DFT results

CuLaSrTe₂S [Cmcm]; r²SCAN+rVV10; r.m.s. amplitude of vibration of sulfur parallel to the a axis at 298 K: 0.106 Å; S rms displacement from equilibrium along b, ⟨u_b²⟩^(1/2), at 298 K: 0.099 Å; √⟨u_c²⟩ of S at 298 K: 0.086 Å
PrB₂O₄Cl [P1̄]; DFT (r2SCAN); r.m.s. amplitude of vibration of praseodymium parallel to the a axis at 298 K: 0.073 Å; Pr rms displacement from equilibrium along b, ⟨u_b²⟩^(1/2), at 298 K: 0.073 Å; √⟨u_c²⟩ of Pr at 298 K: 0.084 Å; r.m.s. amplitude of vibration of boron parallel to the a axis at 298 K: 0.069 Å; B rms displacement from equilibrium along b, ⟨u_b²⟩^(1/2), at 298 K: 0.071 Å; √⟨u_c²⟩ of B at 298 K: 0.102 Å
PbFCl-type praseodymium oxide chloride [P4/nmm]; DFT (r2SCAN); √⟨u_c²⟩ of Pr at 298 K: 0.077 Å; rms thermal displacement of Pr atoms normal to the c axis at 298 K: 0.071 Å; √⟨u_c²⟩ of O at 298 K: 0.091 Å; rms thermal displacement of O atoms normal to the c axis at 298 K: 0.075 Å; √⟨u_c²⟩ of Cl at 298 K: 0.097 Å; rms thermal displacement of Cl atoms normal to the c axis at 298 K: 0.114 Å
LiPdAlF6 [P-31c]; DFT (r2SCAN); √⟨u_c²⟩ of F at 298 K: 0.103 Å; rms thermal displacement of F atoms normal to the c axis at 298 K: 0.095 Å